First-principles data

Crystal & Case & Method & Remark & IR band intensity per simulation cell (electric field along the surface normal) [km/mol] \\
\hline
low-cristobalite SiO$_2$(101) (single-silanol coverage: 4.9 nm⁻²) & band of the bend of OH bonded to Hf and Si (one mode per cell) at the reacting site after the step O-HfBr3* + H2S → O-HfBr2(SH)* + HBr (earlier: HfBr4 binds at O-H and loses Br as HBr), 1.6 nm² per periodic cell & PBEsol & not checked against measurements; the product may have lower forms & 110 \\